PBEsol gives AgGaSO [P1] (P1 order with 60% unlike pairs) an electron effective mass m* of 0.16 m_0.
WC predicts that TiTaNiSi5 [P4/mmm] (remark: doubtful: it includes the strain energy of another functional's geometry) has an E_form of -0.2 eV per atom.
SOGGA gives Mn2CoNi3 [Cmmm] an E_form of 0.0 eV per atom.
PET-OMat-S (machine-learned potential) predicts that NbRuCoAl9 [R3] has an arithmetic mean of the Voigt and Reuss shear moduli of 55.22 GPa, an E_VRH of 142.9 GPa, an elastic stiffness constant C11 of 165.5 GPa, an elastic stiffness constant C12 of 91.17 GPa, an elastic stiffness constant C13 of 76.08 GPa and an elastic stiffness constant C33 of 231.2 GPa.
r2SCAN+SOC predicts that Rb4In4As3P [P1] (on the lattice of K4In4As3P) has a calculated Eg^dir of 1.121 eV.
PBEsol gives BaSrTi2O6 (BST 50/50) [P4/mmm] (-0.8% biaxial strain in the (001) plane) a strain energy of 2.048 meV atom⁻¹ and a ⟨σ∥⟩ (tension positive) of -3.108 GPa.
vdW-DF-cx predicts that Rb2Si3Te5 [C2/m] has an E_form of -0.3 eV per atom.
LDA gives V2CS [P63/mmc] a mean atomic volume of 11 Å3/atom.
r2SCAN+D3(BJ) gives Ga2O3 (gallia) [Pnma] a harmonic average of the effective mass of holes over crystal directions of 2.936 m_0.
BEEF-vdW gives Ba3Zn2Sn4 [C2/m] a DOS within ~0.2 eV of EF of 0.291 states/eV per atom.
MS-B86bl predicts that BaSbAs2 [C2/m] (+2.25% shear strain between [010] and [100]) has a DOS within ~0.2 eV of EF of 0.058 states/eV per atom.
r²SCAN predicts that Li7Cu [Pmmm] has a DOS within ~0.2 eV of EF of 0.381 states/eV per atom and a total energy with respect to the Cmmm structure of 7.37 meV atom⁻¹.
optPBE-vdW gives La4Ga3Sn [Pmm2] an E_form of -0.7 eV per atom.
MS0 gives Cs2NaVI6 [P-3m1] (+4.5% shear strain between [1-100] and [0001]) a net spin moment of 0.2 Bohr magnetons per atom.
PBEsol gives In4BiTe3 [I4/mmm] a lowest Γ-point phonon frequency excluding acoustic modes (imaginary reported as negative) of 24.12 cm-1.
PET-OMat-S (machine-learned potential) predicts that Mg4Be3S6Se [R3m] has an arithmetic mean of the Voigt and Reuss shear moduli of 25.93 GPa, an E_VRH of 68.45 GPa, an elastic stiffness constant C11 of 100.2 GPa, an elastic stiffness constant C12 of 42.20 GPa, an elastic stiffness constant C13 of 37.82 GPa and an elastic stiffness constant C33 of 138.0 GPa.
optPBE-vdW predicts that Pb2Sn6Se7S [Cm] (+2% biaxial strain in the (010) plane, other dimensions held) has a calculated band gap of 0.6 eV.
PBEsol predicts that FePt3Ni8 [P2/m] (-1.5% biaxial strain in the (100) plane) has a mean atomic volume of 12 Å3/atom.
r²SCAN gives Pb4Zn2Se3Te3 [C2/m] (at 4.5 GPa) a unit-cell parameter a of 18.28 angstrom, a unit cell dimension b of 4.162 angstrom, a cell parameter along the c axis of 8.514 angstrom, a crystallographic density Dx of 8.284 g/cm3, an average nearest-neighbor distance of 2.847 angstrom and a minimum first-shell distance around Pb of 2.933 angstrom.
PBEsol gives In6WO12 [R-3] (+0.8% biaxial strain in the (10-10) plane) a strain energy of 1.032 meV atom⁻¹, a ⟨σ∥⟩ (tension positive) of 1.883 GPa and a harmonic average of the effective mass of holes over crystal directions of 6.748 m_0.
LDA predicts that CrCoF6 [R-3] has a net spin moment of 0.1 Bohr magnetons per atom.
r²SCAN gives Hf4TiNbN6 [P3m1] (+1.8% shear strain between [0001] and [1-100]) a DOS within ~0.4 eV of EF of 0.324 states/eV per atom, a strain energy of 2.423 meV atom⁻¹ and a shear stress component of 3.904 GPa.
r2SCAN+rVV10 gives Cr2TaHfC4 [P2/m] (remark: not the ground state) a net spin moment of 0.5 Bohr magnetons per atom.
r2SCAN+rVV10 gives Ga2B2N3As [P3m1] a unit-cell parameter a of 2.626 angstrom, a cell parameter along the c axis of 16.99 angstrom, a crystallographic density Dx of 4.551 g/cm3 and an average nearest-neighbor distance of 1.873 angstrom.
HSE06 predicts that Na2ThAs2 [P-3m1] (on the lattice of Na2ThP2) has a bulk modulus of 66 GPa.
PBEsol predicts that Ta3Ga4 [Immm] has a crystallographic density Dx of 12.27 g/cm3, an average nearest-neighbor distance of 2.597 angstrom, a unit-cell parameter a of 2.820 angstrom, a unit cell dimension b of 4.482 angstrom, a cell parameter along the c axis of 17.60 angstrom and a mean first-shell distance ⟨R⟩ for the Ta site of 2.845 angstrom.
PBEsol gives Ni2Cu [P-3m1] (-1.5% biaxial strain in the (0001) plane) (remark: doubtful: differences from other cells or methods may come from unequal k-meshes, smearings or other settings) an E_MCA (positive: easy axis, negative: easy plane) of -0.074 meV atom⁻¹ and a magnetocrystalline anisotropy energy density (positive for an easy axis) of -1.133 MJ/m³.
mTASK predicts that WMo2S3Se3 [Cm] (remark: doubtful) has an electron effective mass m* of 0.67 m_0.
HSE12s gives SrFeCr2O8 [P-3m1] (-2% uniaxial strain along [11-20]) a calculated band gap of 0.0 eV.
rVV10 gives AlGaTe2 [Cm] (-3% biaxial strain in the (001) plane) a mean atomic volume of 31 Å3/atom.
N12 gives Fe6GeO8 [Fm-3m] (at 6 GPa) a DOS within ~0.4 eV of EF of 0.709 states/eV per atom, a spin polarization P close to the Fermi level of -98.47 % and a largest local magnetic moment (spin contribution) of 1.927 μ_B.
r2SCAN+D3(BJ) gives CH4N2Se [Pmc21] a calculated band gap of 3.2 eV.